hexagonal PdAg3 (P-6m2), (11-20) surface plane, t_film = 7.1 Å by DFT-PBEsol -> surface energy 1.4 J/m²
rhombohedral ordered PbS0.8Se0.2 (R-3m), (11-20) surface plane, t_film = 6.3 Å by MS2 (remark: doubtful: it includes the strain energy of another functional's geometry) -> surface energy 0.6 J/m²
RuIr (P4/mmm), (110) surface, 9.6 Å film by DFT-PBE -> surface energy 3.1 J/m²
ilmenite-type LiNbO3 (R-3), (11-20) surface, 7.8 Å film by SevenNet-l3i5 (machine-learned potential) -> surface energy 0.8 J/m²
monoclinic ordered Zr0.5Ti0.5Si (P21/m), (0 1 0) surface plane, t_film = 7.4 Å by DFT-PBEsol (remark: doubtful: it includes the strain energy of another functional's geometry) -> surface energy 2.1 J/m²
tetragonal HfTiRuCu (P4mm), (1 1 0) surface plane, t_film = 4.4 Å by SevenNet-l3i5 (machine-learned potential) -> surface energy 1.4 J/m²
akimotoite (MgSiO3) (R-3), (0001) surface, 9.1 Å film by TPSS (remark: doubtful: it includes the strain energy of another functional's geometry) -> surface energy 1.0 J/m²
body-centered tetragonal indium, (0 0 1) surface plane, t_film = 9.2 Å by PBE+rVV10L (remark: doubtful: it includes the strain energy of another functional's geometry) -> surface energy 0.5 J/m² [experimental value: In (I4/mmm): mean surface energy = 0.6 J/m²]
FeB-type hafnium monosilicide, (1 0 0) surface plane, t_film = 3.4 Å by MACE-MPA-0 (machine-learned potential) -> surface energy 2.2 J/m²
trigonal Hf2Zr2CN3 (P-3m1), (11-20) surface plane, t_film = 4.7 Å by MACE-MPA-0 (machine-learned potential) -> surface energy 2.5 J/m²
tetragonal SrTiO3 (I4/mcm), (100) surface, 5.5 Å film by rev-vdW-DF2 (remark: doubtful: it includes the strain energy of another functional's geometry) -> surface energy 1.2 J/m²
trigonal Pb3S2Se (P-3m1), (11-20) surface plane, t_film = 6.3 Å by PW91 (remark: doubtful: it includes the strain energy of another functional's geometry) -> surface energy 0.5 J/m²
tetragonal germanium disulfide (I-42d), (1 1 0) surface plane, t_film = 9.8 Å by rev-vdW-DF2 (remark: doubtful: it includes the strain energy of another functional's geometry) -> surface energy 0.7 J/m²
cubic gallium nitride, (1 1 0) surface plane, t_film = 6.4 Å by PET-OMAD-S (machine-learned potential) -> surface energy 1.9 J/m²
rhombohedral NaSnS2 (R-3m), (11-20) surface plane, t_film = 5.8 Å by DFT-PBEsol -> surface energy 0.4 J/m²
fcc nickel, (0 0 1) surface plane, t_film = 3.5 Å by PET-OMat-S (machine-learned potential) -> surface energy 2.4 J/m² [experimental value: Ni (fcc, Fm-3m): mean surface energy = 2.27 J/m² (best value, extrapolated to 0 K)]
orthorhombic ordered Mg0.6Zn0.4O (Immm), (0 1 0) surface plane, t_film = 4.3 Å by DFT-PBE -> surface energy 0.8 J/m²
rhombohedral NiAgAl2 (R-3m), (11-20) surface plane, t_film = 8.4 Å by r²SCAN+rVV10 (remark: doubtful: it includes the strain energy of another functional's geometry) -> surface energy 1.6 J/m²
orthorhombic WSiGe (Pmmn), (0 1 0) surface plane, t_film = 8.1 Å by DFT (LDA) (remark: doubtful: it includes the strain energy of another functional's geometry) -> surface energy 2.2 J/m²
α-NiS (P63/mmc), (10-10) surface, 9.0 Å film by MACE-MPA-0 (machine-learned potential) -> surface energy 0.5 J/m²
L10 NiFe (P4/mmm), (110) surface, 5.2 Å film by DFT-PBEsol -> surface energy 2.7 J/m²
tetragonal SrCu2As2 (I4/mmm), (1 0 1) surface plane, t_film = 3.9 Å by DFT-PBEsol -> surface energy 0.8 J/m²
tetragonal ordered In0.75Ga0.25Bi (I-42m), (0 0 1) surface plane, t_film = 4.9 Å by DFT-PBEsol -> surface energy 0.3 J/m²
hexagonal CsMgCl3 (P63/mmc), (11-20) surface, 14.9 Å film by PBE+D4 (remark: doubtful: it includes the strain energy of another functional's geometry) -> surface energy 0.2 J/m²